First-principles data

According to ωB97M-V/SMD//B3LYP-D4 with no outer waters, aqueous [Hf(C7H5O2)(OH)3(H2O)2] (distorted pentagonal bipyramidal, singlet, ligand bound by 2 carboxyl O; ligand, in any protonation state: benzoate) has a smallest Hf–O_carboxyl WBI of 0.31, a highest Wiberg bond index for coordination of the ligand's carboxyl oxygen to hafnium of 0.32, a minimum Hf–OH Wiberg bond order of 0.76, a Hf–OH Wiberg bond order (highest value) of 0.83, a minimum Hf–water Wiberg bond order of 0.29 and a largest Hf–O(water) Wiberg bond index of 0.31.